First-principles data

crystal & symmetry & method & total magnetic moment per atom [Bohr magnetons per atom] \\
\hline
Ba2WPN5 & Pm & r²SCAN & 0.00 \\